At the transition-state theory with Eckart tunneling on r2SCAN-D4//ωB97X-D3(BJ) level, the gas-phase reaction NH3 + cyclo[NHSiH2NHSiH2] → NH2SiH2NHSiH2NH2 (second reactant: a molecular model of a silazane ring of two Si; surface modeled: silicon nitride) (remark: not checked against measurements; a structure keeps a stray imaginary mode) shows a log10 of the rate constant in cm³ molecule⁻¹ s⁻¹ (100 °C, high-pressure limit) of -20.4, a log10 of the rate constant in cm³ molecule⁻¹ s⁻¹ (200 °C, high-pressure limit) of -19.0, a log10 of the rate constant in cm³ molecule⁻¹ s⁻¹ (300 °C, high-pressure limit) of -18.0 and a log10 of the rate constant in cm³ molecule⁻¹ s⁻¹ (400 °C, high-pressure limit) of -17.2. According to transition-state theory with Eckart tunneling on PW6B95-D3(BJ)//ωB97X-D3(BJ), the gas-phase formation of In(SiHCl₂)(CH₃)₂ and CH₄ from In(CH₃)₃ and SiH₂Cl₂ by silylation (remark: not checked against measurements) has a log10 of the rate constant in cm³ molecule⁻¹ s⁻¹ (100 °C, high-pressure limit) of -33.0, a log10 of the rate constant in cm³ molecule⁻¹ s⁻¹ (200 °C, high-pressure limit) of -29.3, a log10 of the rate constant in cm³ molecule⁻¹ s⁻¹ (300 °C, high-pressure limit) of -26.8 and a log10 of the rate constant in cm³ molecule⁻¹ s⁻¹ (400 °C, high-pressure limit) of -25.0. According to transition-state theory with Eckart tunneling on ωB97M-V//ωB97X-D3(BJ), the gas-phase addition MoO2Cl2 + N2H4 → MoO(NH2NH)(OH)Cl2 (remark: not checked against measurements; may be far slower at low pressure) has a log10 of the rate constant in cm³ molecule⁻¹ s⁻¹ (100 °C, high-pressure limit) of -23.8, a log10 of the rate constant in cm³ molecule⁻¹ s⁻¹ (200 °C, high-pressure limit) of -22.1, a log10 of the rate constant in cm³ molecule⁻¹ s⁻¹ (300 °C, high-pressure limit) of -20.8 and a log10 of the rate constant in cm³ molecule⁻¹ s⁻¹ (400 °C, high-pressure limit) of -19.9. At the transition-state theory with Eckart tunneling on r2SCAN-D4//ωB97X-D3(BJ) level, the gas-phase reaction between Zn(C₂H₅)₂ and atomic H yielding Zn(CH₃CH)(C₂H₅) and H₂ by abstraction shows a log10 of the rate constant in cm³ molecule⁻¹ s⁻¹ (100 °C, high-pressure limit) of -9.9, a log10 of the rate constant in cm³ molecule⁻¹ s⁻¹ (200 °C, high-pressure limit) of -9.9, a log10 of the rate constant in cm³ molecule⁻¹ s⁻¹ (300 °C, high-pressure limit) of -10.0 and a log10 of the rate constant in cm³ molecule⁻¹ s⁻¹ (400 °C, high-pressure limit) of -10.0. At the transition-state theory with Eckart tunneling on ωB97M-V//ωB97X-D3(BJ) level, the gas-phase protolysis WOCl4 + (CH3)2NNH2 → WO(CH3N(CH3)NH)Cl3 + HCl (remark: this method missed its lab check on rates; overstated, as the saddle lies below the reactants) shows a log10 of the rate constant in cm³ molecule⁻¹ s⁻¹ (100 °C, high-pressure limit) of -11.6, a log10 of the rate constant in cm³ molecule⁻¹ s⁻¹ (200 °C, high-pressure limit) of -12.5, a log10 of the rate constant in cm³ molecule⁻¹ s⁻¹ (300 °C, high-pressure limit) of -13.0 and a log10 of the rate constant in cm³ molecule⁻¹ s⁻¹ (400 °C, high-pressure limit) of -13.3. According to transition-state theory with Eckart tunneling on CCSD(T)//ωB97X-D3(BJ), the gas-phase protolysis TiF4 + (CH3)2NNH2 → Ti(CH3N(CH3)NH)F3 + HF (remark: the same calculation in ωB97M-V missed its lab check on rates; its basis overbinds saddles with such heavy atoms, so the barrier is probably too low) has a log10 of the rate constant in cm³ molecule⁻¹ s⁻¹ (100 °C, high-pressure limit) of -16.6, a log10 of the rate constant in cm³ molecule⁻¹ s⁻¹ (200 °C, high-pressure limit) of -16.2, a log10 of the rate constant in cm³ molecule⁻¹ s⁻¹ (300 °C, high-pressure limit) of -15.9 and a log10 of the rate constant in cm³ molecule⁻¹ s⁻¹ (400 °C, high-pressure limit) of -15.7. According to transition-state theory with Eckart tunneling on r2SCAN-D4//ωB97X-D3(BJ), the gas-phase abstraction GeCl4 + SiH3 → GeCl3 + SiH3Cl has a log10 of the rate constant in cm³ molecule⁻¹ s⁻¹ (100 °C, high-pressure limit) of -12.9, a log10 of the rate constant in cm³ molecule⁻¹ s⁻¹ (200 °C, high-pressure limit) of -12.8, a log10 of the rate constant in cm³ molecule⁻¹ s⁻¹ (300 °C, high-pressure limit) of -12.6 and a log10 of the rate constant in cm³ molecule⁻¹ s⁻¹ (400 °C, high-pressure limit) of -12.5. According to transition-state theory with Eckart tunneling on r2SCAN-D4//ωB97X-D3(BJ), gas-phase H₂O activation by Co(CH₂CHCH₂)(CO)₂ through oxidative addition to yield CoH(CH₂CHCH₂)(OH)(CO)₂ (remark: the same calculation in ωB97M-V missed its lab check on rates; may be far slower at low pressure) has a log10 of the rate constant in cm³ molecule⁻¹ s⁻¹ (100 °C, high-pressure limit) of -31.2, a log10 of the rate constant in cm³ molecule⁻¹ s⁻¹ (200 °C, high-pressure limit) of -27.5, a log10 of the rate constant in cm³ molecule⁻¹ s⁻¹ (300 °C, high-pressure limit) of -25.0 and a log10 of the rate constant in cm³ molecule⁻¹ s⁻¹ (400 °C, high-pressure limit) of -23.2. According to transition-state theory with Eckart tunneling on r2SCAN-D4//ωB97X-D3(BJ), the gas-phase formation of Ta(SiHCl₂)Br₄ and HBr from TaBr₅ and SiH₂Cl₂ by silylation (remark: not checked against measurements) has a log10 of the rate constant in cm³ molecule⁻¹ s⁻¹ (100 °C, high-pressure limit) of -33.8, a log10 of the rate constant in cm³ molecule⁻¹ s⁻¹ (200 °C, high-pressure limit) of -29.8, a log10 of the rate constant in cm³ molecule⁻¹ s⁻¹ (300 °C, high-pressure limit) of -27.1 and a log10 of the rate constant in cm³ molecule⁻¹ s⁻¹ (400 °C, high-pressure limit) of -25.2. At the transition-state theory with Eckart tunneling on CCSD(T)//ωB97X-D3(BJ) level, the addition reaction MoO₂Br₂ + SiH₄ → MoH(O)(SiH₃O)Br₂ in the gas phase (remark: not checked against measurements; may be far slower at low pressure; its basis overbinds saddles with such heavy atoms, so the barrier is probably too low) shows a log10 of the rate constant in cm³ molecule⁻¹ s⁻¹ (100 °C, high-pressure limit) of -26.5, a log10 of the rate constant in cm³ molecule⁻¹ s⁻¹ (200 °C, high-pressure limit) of -23.7, a log10 of the rate constant in cm³ molecule⁻¹ s⁻¹ (300 °C, high-pressure limit) of -21.8 and a log10 of the rate constant in cm³ molecule⁻¹ s⁻¹ (400 °C, high-pressure limit) of -20.5. At the transition-state theory with Eckart tunneling on ωB97M-V//ωB97X-D3(BJ) level, the gas-phase ligand-exchange reaction AlH(CH₃)₂ + SiH₂I₂ → Al(CH₃)₂I + SiH₃I (remark: not checked against measurements; overstated, as the saddle lies below the reactants) shows a log10 of the rate constant in cm³ molecule⁻¹ s⁻¹ (100 °C, high-pressure limit) of -15.5, a log10 of the rate constant in cm³ molecule⁻¹ s⁻¹ (200 °C, high-pressure limit) of -15.4, a log10 of the rate constant in cm³ molecule⁻¹ s⁻¹ (300 °C, high-pressure limit) of -15.2 and a log10 of the rate constant in cm³ molecule⁻¹ s⁻¹ (400 °C, high-pressure limit) of -15.1. At the transition-state theory with Eckart tunneling on r2SCAN-D4//ωB97X-D3(BJ) level, the gas-phase reaction Hf(CH3O)3Cp + HOSiH2OSiH2OH → Hf(OSiH2OSiH2OH)(CH3O)3 + CpH (second reactant: a molecular model of a pair of neighbouring silanols; surface modeled: silica) (remark: not checked against measurements; a proton relay through the neighboring OH wasn't searched, and can be far lower; another of the model's groups binds in the highest saddle, which may lie too low) shows a log10 of the rate constant in cm³ molecule⁻¹ s⁻¹ (100 °C, high-pressure limit) of -14.3, a log10 of the rate constant in cm³ molecule⁻¹ s⁻¹ (200 °C, high-pressure limit) of -14.9, a log10 of the rate constant in cm³ molecule⁻¹ s⁻¹ (300 °C, high-pressure limit) of -15.3 and a log10 of the rate constant in cm³ molecule⁻¹ s⁻¹ (400 °C, high-pressure limit) of -15.5. According to transition-state theory with Eckart tunneling on ωB97M-V//ωB97X-D3(BJ), the gas-phase reaction MoCp2 + HOSiH2OSiH2OH → MoH(OSiH2OSiH2OH)Cp2 (second reactant: a molecular model of a pair of neighbouring silanols; surface modeled: silica) (remark: not checked against measurements; a proton relay through the neighboring OH wasn't searched, and can be far lower; needs a change of spin, so may be far slower) has a log10 of the rate constant in cm³ molecule⁻¹ s⁻¹ (100 °C, singlet path, high-pressure limit) of -19.6, a log10 of the rate constant in cm³ molecule⁻¹ s⁻¹ (200 °C, singlet path, high-pressure limit) of -19.2, a log10 of the rate constant in cm³ molecule⁻¹ s⁻¹ (300 °C, singlet path, high-pressure limit) of -18.8 and a log10 of the rate constant in cm³ molecule⁻¹ s⁻¹ (400 °C, singlet path, high-pressure limit) of -18.6. At the transition-state theory with Eckart tunneling on ωB97M-V//ωB97X-D3(BJ) level, the gas-phase abstraction Ru(PhEt)(chd) + CH3 → Ru(cyclo[CH2CHCHCHCHCH])(PhEt) + CH4 (PhEt: ethylbenzene, chd: 1,3-cyclohexadiene) (remark: not checked against measurements) shows a log10 of the rate constant in cm³ molecule⁻¹ s⁻¹ (100 °C, high-pressure limit) of -18.0, a log10 of the rate constant in cm³ molecule⁻¹ s⁻¹ (200 °C, high-pressure limit) of -17.2, a log10 of the rate constant in cm³ molecule⁻¹ s⁻¹ (300 °C, high-pressure limit) of -16.5 and a log10 of the rate constant in cm³ molecule⁻¹ s⁻¹ (400 °C, high-pressure limit) of -16.1. According to transition-state theory with Eckart tunneling on CCSD(T)//ωB97X-D3(BJ), the reaction of MoO₂Br₂ with HCOOH to form MoO₂(HCOO)Br and HBr in the gas phase (remark: the same calculation in ωB97M-V missed its lab check on rates; its basis overbinds saddles with such heavy atoms, so the barrier is probably too low) has a log10 of the rate constant in cm³ molecule⁻¹ s⁻¹ (100 °C, high-pressure limit) of -20.3, a log10 of the rate constant in cm³ molecule⁻¹ s⁻¹ (200 °C, high-pressure limit) of -19.1, a log10 of the rate constant in cm³ molecule⁻¹ s⁻¹ (300 °C, high-pressure limit) of -18.3 and a log10 of the rate constant in cm³ molecule⁻¹ s⁻¹ (400 °C, high-pressure limit) of -17.7. At the transition-state theory with Eckart tunneling on PW6B95-D3(BJ)//ωB97X-D3(BJ) level, the gas-phase ligand-exchange reaction MoF₆ + Al(CH₃)₂Cl → MoClF₅ + Al(CH₃)₂F (remark: not checked against measurements) shows a log10 of the rate constant in cm³ molecule⁻¹ s⁻¹ (100 °C, high-pressure limit) of -15.8, a log10 of the rate constant in cm³ molecule⁻¹ s⁻¹ (200 °C, high-pressure limit) of -15.5, a log10 of the rate constant in cm³ molecule⁻¹ s⁻¹ (300 °C, high-pressure limit) of -15.3 and a log10 of the rate constant in cm³ molecule⁻¹ s⁻¹ (400 °C, high-pressure limit) of -15.2.